Simulation summary

SCAN predicts that SrGe2Te3 (P-3m1) has a formation energy of -0.6 eV atom⁻¹.
DFT-HSE06 gives Ti3GeN2 (P63/mmc) (remark: doubtful: it includes the strain energy of another functional's geometry) a formation energy of -1.5 eV atom⁻¹.
HSE06+D3(BJ) predicts that ZrMoS4 (Pm) has a formation energy of -1.2 eV atom⁻¹.
SevenNet-0 (machine-learned potential) predicts that Rb2TeSOF4 (Cm) has a formation energy of -1.8 eV atom⁻¹.